## La5Ni2Sn4 (Pbam)
GGA-PBE results
volume: 27 Å³/atom

## Ni5LiP (P4/mmm), +3% uniaxial deformation along [110]
r2SCAN meta-GGA results
volume: 11 Å³/atom

## In3P2Sb (I4/mmm), pressurized to 1 GPa
HISS results
volume: 23 Å³/atom

## Sn4Pb2STe5 (P3m1)
GGA-PBEsol results
volume: 31 Å³/atom